Simulation summary

## amorphous In-Ga-Zn oxide (In:Ga:Zn = 3:1:2), O atom (bonded to 2 In and 2 Zn; 2.58 Å from the defect) at an O vacancy with one H 3.3 Å away (charge -1; as H on metal; the missing O was bonded to 3 In and 1 Zn; the metals nearest to the vacant site are In at 1.7 Å, In at 2.1 Å, In at 2.5 Å, In at 2.7 Å and Zn at 3.7 Å)
HSE06 on r2SCAN geometries results
remark: such values missed their lab check; a learned potential made the glass; it may ionize in a larger cell; metals trap two of the electrons, and in HSE06 such forms are almost never as stable as charge +1
oxygen-17 quadrupolar coupling C_Q: -1.09 MHz

## A-type lanthanum oxide, pair made of a Zr dopant on a La site and H at an interstitial site (Zr(La)–H(i)), 0 charge state, slightly distorted from Cs to C1 symmetry
PBEsol at r2SCAN's lattice results
remark: the structure may be metastable in r2SCAN
mean H–La distance over 2 neighbors of the defect H atom in a 70-site cell with one k-point: 2.494 angstrom

## non-crystalline WO3, reaction W-O + HF → W-F + H-O of one molecule with one W-O bond, scissile bond of 1.76 Å chosen to give a low-energy product, attacked W center 5-fold coordinated by O, departing O 2-fold by W with a bond angle of 126°
rev-vdW-DF2 on r2SCAN+rVV10 geometries results
remark: the same calculation in r2SCAN+rVV10 missed its lab check on reaction energies; a learned potential made the glass; its cells are open ones, with large voids; the search is unsure in glasses with a metal; the molecule falls apart with no barrier
ΔE_r with respect to the isolated gas molecule and the empty glass host (exothermic if < 0): -1.26 eV

## sapphire (alumina), native Al interstitial (Al(i)), μ_tot(q = +2) = 1 μB, μ_tot(q = +1) = 0 μB
HSE06 + one-dimensional multiphonon theory results
remark: one charge is never the lowest (negative U); from an extrapolated curve; near or past the s-wave limit, so it only shows fast capture; such values missed their lab check badly, and real capture can be far faster
direct MPE electron capture cross section at room temperature (initial charge +2): 2.6e-12 cm²
direct MPE electron capture cross section at 150 K (initial charge +2): 5.2e-12 cm²
direct MPE electron capture cross section at 450 K (initial charge +2): 1.7e-12 cm²
nonradiative electron capture coefficient at room temperature, direct multiphonon emission, for a center initially in charge state +2: 5e-05 cm³/s
thermal activation energy of σ_n near 300 K, electron capture at q = +2: -0.03 eV